{"formula": "Gd1 In1 O6 Sc2", "sg": "P-3m1", "xc": "GGA-PBE", "volume [Å^3/atom]": 12.4}
{"formula": "γ-Nb4N3", "sg": "I4/mmm", "case": "O substituting for N (O_N) (site 1 of 2), 16.7% O substitution", "xc": "PBE+D2", "density of electronic states g(E) within roughly 0.4 eV on either side of the Fermi level [states/eV per atom]": 0.373}